With hybrid DFT (HSE06), we obtain for the P_N defect in zirconium indium nitride (Zr3InN2) (space group P6_3/mmc) (substitution level 1/12) a near-Fermi-level density of states (DOS, window half-width ≈ 0.4 eV) of 0.371 states/eV per atom.